Calculated properties

| Crystal | Space group | System | Method | Calculated band gap [eV] |
|---|---|---|---|---|
| C1 Mo3 N2 Nb1 | Imm2 | - | LDA | 0.0 |
| Co1 Mn1 | Pm-3m | +4.5% [001] uniaxial strain | WC | 0.0 |
| Ag2 Al2 S1 Te3 | P1 | P1-type order, 50% pairs of dissimilar atoms | PBEsol0 | 2.7 |
| C1 N5 O2 Rb1 | Cc | - | AM05 | 2.8 |